Simulation summary

Formula	System	Theory	Remark	Arrhenius activation energy Ea,des for desorption of the intact molecule, T = 250 °C [eV]	log10 of the molecular desorption rate constant in s⁻¹ at 150 °C	log10 of the molecular desorption rate constant in s⁻¹ at 250 °C	log10 of the molecular desorption rate constant in s⁻¹ at 350 °C
amorphous SiO₂ with 4.1×10¹⁴ OH/cm²	Mo(C6H6)2 adsorbed on a full inhibitor layer of bis(dimethylamino)dimethylsilane (bound by SiMe2(NMe2)2 + H* → SiC4H12N* + C2H7N; 2.1 per nm²), 1.45 nm² periodic slab model	transition-state theory on ωB97M-V//r2SCAN+rVV10	not checked against measurements; a structure isn't fully relaxed; one patch of a glass that a learned potential made; the slab has a lower form; with estimated vibrations	0.71	7.9	9.6	10.7